Computed values

## molybdenum (Mo) (#229), at 20 GPa
TPSS results
density of states within about 0.2 eV of the Fermi level: 0.598 states/eV per atom
mean Fermi velocity: 8.463 10⁵ m/s

## CdAl₂GeO₆ (#146), applied [11̄00]–[112̄0] shear of +1.5%
HSE06@PBE results
computed band gap: 4.2 eV